First-principles data

Hf2O in P-31m by r2SCAN => plasma energy in r2SCAN 2.65 eV, resistivity at 300 K of a square wire 8 nm wide in r2SCAN 36.2 μΩ cm, phonon-limited resistivity at 77 K by Ziman's formula in r2SCAN 5.55 μΩ cm, Drude lifetime of the electrons at 300 K in r2SCAN 19.8 fs, rise of the phonon-limited resistivity with temperature at 300 K in r2SCAN 0.372 % per K, ratio of the highest to the lowest resistivity by direction 2.36
Y3ThAs4 in Cmmm by the bands' velocities (r²SCAN, with PBEsol's spin-orbit correction) => plasma energy in r2SCAN 3.72 eV
BaPd2Sn in Pmmn by the bands' velocities (r²SCAN, with PBEsol's spin-orbit correction) => plasma energy in r2SCAN 3.95 eV
Zr5TaN6 in C2/m by r2SCAN => plasma energy in r2SCAN 8.09 eV, resistivity at 300 K of a square wire 8 nm wide in r2SCAN 35.6 μΩ cm, phonon-limited resistivity at 77 K by Ziman's formula in r2SCAN 4.21 μΩ cm, Drude lifetime of the electrons at 300 K in r2SCAN 2.7 fs, rise of the phonon-limited resistivity with temperature at 300 K in r2SCAN 0.386 % per K, ratio of the highest to the lowest resistivity by direction in r2SCAN 1.03
Li3Ni7P4 in C2/m by r2SCAN => plasma energy in r2SCAN 2.72 eV, resistivity at 300 K of a square wire 8 nm wide in r2SCAN 47.1 μΩ cm, phonon-limited resistivity at 77 K by Ziman's formula in r2SCAN 4.95 μΩ cm, Drude lifetime of the electrons at 300 K in r2SCAN 16.1 fs, rise of the phonon-limited resistivity with temperature at 300 K in r2SCAN 0.389 % per K, ratio of the highest to the lowest resistivity by direction 2.05
Sr3Mg7Ga4 in C2/m by r2SCAN => plasma energy in r2SCAN 3.36 eV, resistivity at 300 K of a square wire 8 nm wide in r2SCAN 45.6 μΩ cm, phonon-limited resistivity at 77 K by Ziman's formula in r2SCAN 6.63 μΩ cm, Drude lifetime of the electrons at 300 K in r2SCAN 11.4 fs, rise of the phonon-limited resistivity with temperature at 300 K in r2SCAN 0.356 % per K, ratio of the highest to the lowest resistivity by direction in r2SCAN 1.52
Ti4SiN2 in Cmcm by r2SCAN => plasma energy in r2SCAN 3.04 eV, resistivity at 300 K of a square wire 8 nm wide in r2SCAN 37.1 μΩ cm, phonon-limited resistivity at 77 K by Ziman's formula in r2SCAN 3.74 μΩ cm, Drude lifetime of the electrons at 300 K in r2SCAN 11.2 fs, rise of the phonon-limited resistivity with temperature at 300 K in r2SCAN 0.433 % per K, ratio of the highest to the lowest resistivity by direction in r2SCAN 3.40
Tl2Sc3Te6 in C2/m by r2SCAN => plasma energy in r2SCAN 2.25 eV, resistivity at 300 K of a square wire 8 nm wide in r2SCAN 83.0 μΩ cm, phonon-limited resistivity at 77 K by Ziman's formula in r2SCAN 11.46 μΩ cm, Drude lifetime of the electrons at 300 K in r2SCAN 17.0 fs, rise of the phonon-limited resistivity with temperature at 300 K in r2SCAN 0.348 % per K, ratio of the highest to the lowest resistivity by direction in r2SCAN 2.18
ScNiRhSi3 in I4/mmm by r2SCAN => plasma energy in r2SCAN 3.66 eV, resistivity at 300 K of a square wire 8 nm wide in r2SCAN 47.5 μΩ cm, phonon-limited resistivity at 77 K by Ziman's formula in r2SCAN 5.28 μΩ cm, Drude lifetime of the electrons at 300 K in r2SCAN 9.4 fs, rise of the phonon-limited resistivity with temperature at 300 K 0.376 % per K, ratio of the highest to the lowest resistivity by direction in r2SCAN 2.04
Sc3Ni2Si3 in Cmcm by r2SCAN => plasma energy in r2SCAN 2.62 eV, resistivity at 300 K of a square wire 8 nm wide in r2SCAN 55.2 μΩ cm, phonon-limited resistivity at 77 K by Ziman's formula 4.98 μΩ cm, Drude lifetime of the electrons at 300 K in r2SCAN 17.1 fs, rise of the phonon-limited resistivity with temperature at 300 K in r2SCAN 0.382 % per K, ratio of the highest to the lowest resistivity by direction in r2SCAN 1.95
Sr2AgAl3 in Cm by r2SCAN => plasma energy in r2SCAN 3.52 eV, resistivity at 300 K of a square wire 8 nm wide in r2SCAN 47.7 μΩ cm, phonon-limited resistivity at 77 K by Ziman's formula 8.02 μΩ cm, Drude lifetime of the electrons at 300 K in r2SCAN 8.1 fs, rise of the phonon-limited resistivity with temperature at 300 K in r2SCAN 0.361 % per K, ratio of the highest to the lowest resistivity by direction in r2SCAN 2.82
Cu4Te5S in Pmmn by r2SCAN => plasma energy in r2SCAN 2.88 eV, resistivity at 300 K of a square wire 8 nm wide in r2SCAN 85.9 μΩ cm, phonon-limited resistivity at 77 K by Ziman's formula in r2SCAN 22.50 μΩ cm, Drude lifetime of the electrons at 300 K 5.74 fs, rise of the phonon-limited resistivity with temperature at 300 K in r2SCAN 0.343 % per K, ratio of the highest to the lowest resistivity by direction in r2SCAN 2.38
La4GaTe3 in P2/c by r2SCAN => plasma energy in r2SCAN 2.48 eV, resistivity at 300 K of a square wire 8 nm wide in r2SCAN 92.2 μΩ cm, phonon-limited resistivity at 77 K by Ziman's formula in r2SCAN 9.35 μΩ cm, Drude lifetime of the electrons at 300 K in r2SCAN 16.2 fs, rise of the phonon-limited resistivity with temperature at 300 K in r2SCAN 0.348 % per K, ratio of the highest to the lowest resistivity by direction in r2SCAN 1.18
Zr3GaO in Cmcm by r2SCAN => plasma energy in r2SCAN 3.39 eV, resistivity at 300 K of a square wire 8 nm wide in r2SCAN 28.4 μΩ cm, phonon-limited resistivity at 77 K by Ziman's formula in r2SCAN 5.68 μΩ cm, Drude lifetime of the electrons at 300 K in r2SCAN 10.2 fs, rise of the phonon-limited resistivity with temperature at 300 K in r2SCAN 0.375 % per K, ratio of the highest to the lowest resistivity by direction in r2SCAN 6.10
HfTa3C4 in R-3m, spin-orbit: if heavy by the bands' velocities (r²SCAN, with PBEsol's spin-orbit correction) => plasma energy in r2SCAN 6.12 eV
ScNi2Ga in Fm-3m by r2SCAN => plasma energy in r2SCAN 5.39 eV, resistivity at 300 K of a square wire 8 nm wide in r2SCAN 26.4 μΩ cm, phonon-limited resistivity at 77 K by Ziman's formula in r2SCAN 3.79 μΩ cm, Drude lifetime of the electrons at 300 K in r2SCAN 8.5 fs, rise of the phonon-limited resistivity with temperature at 300 K in r2SCAN 0.351 % per K, ratio of the highest to the lowest resistivity by direction in r2SCAN 1.00